DFT results

Al$_4$InP$_2$As$_3$ (010) (space group Cm), 6.0 Å thick film / r2SCAN+D3(BJ) (remark: doubtful: it includes the strain energy of another functional's geometry) / surface energy σ: 1.04 J m⁻²
RhPt2Al3 (space group P4/mmm), (110) surface, 10.3 Å film / PBEsol / surface energy σ: 1.53 J m⁻²
AlCo$_3$Ti$_2$ (100) (space group Cmmm), 8.2 Å thick film / PBEsol / surface energy σ: 2.15 J m⁻²
GaIn$_2$P$_2$As (100) (space group I$\bar{4}$m2), 8.2 Å thick film / PBEsol+D3(BJ) (remark: doubtful: it includes the strain energy of another functional's geometry) / surface energy σ: 0.91 J m⁻²
TiTa2NbC4 (space group I-4m2), (100) surface, 11.0 Å film / r2SCAN+SOC (remark: doubtful: it includes the strain energy of another functional's geometry) / surface energy σ: 1.74 J m⁻²
WTi$_4$ (010) (space group P2$_1$/m), 6.9 Å thick film / PET-MAD-S 1.6 (machine-learned potential) / surface energy σ: 2.27 J m⁻²
Zn$_2$LaBaSi$_2$ (11$\bar{2}$0) (space group P$\bar{3}$m1), 4.2 Å thick film / MACE-MPA-0 (machine-learned potential) / surface energy σ: 0.89 J m⁻²
SnPbO$_3$ (11$\bar{2}$0) (space group R$\bar{3}$), 5.5 Å thick film / PBEsol / surface energy σ: 0.70 J m⁻²
BiPd$_4$As$_3$ (010) (space group Imm2), 12.0 Å thick film / r2SCAN / surface energy σ: 1.01 J m⁻²
MnAgSe$_2$ (11$\bar{2}$0) (space group R3m), 7.3 Å thick film / HSE06 (remark: not the ground state; doubtful: it includes the strain energy of another functional's geometry) / surface energy σ: 0.26 J m⁻²
Co$_2$Fe$_3$Mn (010) (space group Cmmm), 17.9 Å thick film / r2SCAN / surface energy σ: 2.71 J m⁻²
Cu$_2$GeTe$_3$ (010) (space group Imm2), 18.8 Å thick film / MACE-MPA-0 (machine-learned potential) / surface energy σ: 0.23 J m⁻²
AgAuZr$_2$ (110) (space group P4/mmm), 6.5 Å thick film / EAM (force field) / surface energy σ: 1.30 J m⁻²
CoRhHfSc (110) (space group F$\bar{4}$3m), 8.9 Å thick film / HISS (remark: doubtful: it includes the strain energy of another functional's geometry) / surface energy σ: 1.99 J m⁻²
TiHfSi (10$\bar{1}$0) (space group P$\bar{6}$2m), 18.0 Å thick film / HSE06 (remark: doubtful: it includes the strain energy of another functional's geometry) / surface energy σ: 2.62 J m⁻²
Pt$_6$Y$_2$Si (110) (space group C2/m), 9.5 Å thick film / PBEsol / surface energy σ: 1.99 J m⁻²
IrRhCoNi (space group R3m), (11-20) surface, 7.9 Å film / r2SCAN (remark: doubtful) / surface energy σ: 2.49 J m⁻²
CuK$_4$RbSb$_2$ (10$\bar{1}$0) (space group R$\bar{3}$m), 8.5 Å thick film / r2SCAN+D4 / surface energy σ: 0.41 J m⁻²
Ga$_2$Rh$_3$V (110) (space group P4/mmm), 6.0 Å thick film / HSE06 (remark: doubtful: it includes the strain energy of another functional's geometry) / surface energy σ: 1.90 J m⁻²
L12 Rh$_3$Nb (111), 11.1 Å thick film / mBEEF (remark: doubtful: it includes the strain energy of another functional's geometry) / surface energy σ: 2.40 J m⁻²
Hf$_4$SbAsP$_2$ (11$\bar{2}$0) (space group P$\bar{6}$m2), 9.3 Å thick film / PET-OMAD-S (machine-learned potential) / surface energy σ: 1.73 J m⁻²
Mg$_2$BaO$_3$ (100) (space group Immm), 8.9 Å thick film / PBEsol / surface energy σ: 1.31 J m⁻²
CuRbC$_2$ (110) (space group P4/mmm), 12.6 Å thick film / HSE06 / surface energy σ: 0.14 J m⁻²
In2PBi (space group I-42d), (110) surface, 8.9 Å film / HISS+SOC (remark: doubtful: it includes the strain energy of another functional's geometry) / surface energy σ: 0.48 J m⁻²